DFT results

formula  space group  theory  formation energy [eV/atom]
YSeF  P6₃/mmc  PET-MAD-S 1.6 (machine-learned potential)  -3.19
In₂B₂N₂SbAs  Cm  DFT (PBEsol)  0.04